First-principles data

Formula  Symmetry  Method  Result
Sr3CaY3Te8  R-3m  r2SCAN+rVV10  energy width ΔE of the hyperbolic window 0.00 eV; interband ε2 averaged over 800–2500 nm 0.39
C9H9NO4  P-1  r2SCAN+rVV10  B/G ratio 2.29; P-wave velocity VP 3.57 km s⁻¹; shear-wave speed cs 1.88 km s⁻¹; Debye-averaged speed of sound 2.10 km s⁻¹; Debye temperature (ΘD) 299 K; minimum lattice thermal conductivity κ_min 0.94 W/mK